Calculated properties

W(110) (bare) against a-Si<sub>3</sub>N<sub>4</sub> terminated by NH<sub>2</sub> at 4.3 per nm² and NH at 4.3 per nm², initial uptake of HfCl4 after the inhibitor C6H6 (100 Pa; a full layer wherever it stays), precursor at 10 Pa | transition-state theory on r2SCAN+rVV10 (no better than guessing on published processes) (remark: this method missed its lab check on sticking probabilities; first steps on ideal surfaces, not a film's selectivity; one patch of a glass that a learned potential made; the limits are for a further step that takes 1 s or no time; the slab has a lower form; this approach missed its lab check on selectivity; uptake on Si3N4 may be too high; uptake on W(110) is rough) | lower bound on the uptake rate on W(110) relative to that on Si<sub>3</sub>N<sub>4</sub> at 150 °C, as log10: -12.2 | lower bound on the uptake rate on W(110) relative to that on Si<sub>3</sub>N<sub>4</sub> at 250 °C, as log10: -13.3 | lower bound on the uptake rate on W(110) relative to that on Si<sub>3</sub>N<sub>4</sub> at 350 °C, as log10: -14.0 | log10(uptake rate on W(110) / uptake rate on Si<sub>3</sub>N<sub>4</sub>) at 150 °C, upper limit: -0.3 | log10(uptake rate on W(110) / uptake rate on Si<sub>3</sub>N<sub>4</sub>) at 250 °C, upper limit: -0.9 | log10(uptake rate on W(110) / uptake rate on Si<sub>3</sub>N<sub>4</sub>) at 350 °C, upper limit: -1.5